Simulation summary

With hybrid DFT (HSE06), we obtain for Zr_i in monoclinic ZrO2 (charge -1, spin 1/2, about C1 symmetry, nucleus: Zr with 6 O at 2.13 to 2.48 Å and 2 Zr at 2.63 to 2.67 Å, part of the defect, 2.67 Å from the atom with the most spin) (remark: hardly checked against measurements for such a metal; the orbital term is left out, and may be large; the isotropic part lacks core polarization) a ⁹¹Zr anisotropic hyperfine coupling constant b (A∥ = a + 2b) of -27.8 MHz.
Calculations on F on O's site in HfZrO4 [Pc] (polar orthorhombic phase, Hf and Zr in alternate (001) planes, charge 0, spin 1/2, on the O site with 1 Hf and 2 Zr at a mean 2.11 Å, about C1 symmetry, nucleus: Zr with 7 O at 2.07 to 2.22 Å, 3.33 Å from the atom with the most spin) with r²SCAN on HSE06 geometries (remark: hardly checked against measurements for such a metal; the orbital term is left out, and may be large; the isotropic part lacks core polarization; in a test radical the isotropic part was over 25% off the all-electron value) yield a ⁹¹Zr anisotropic hyperfine coupling constant b (A∥ = a + 2b) of -3.46 MHz.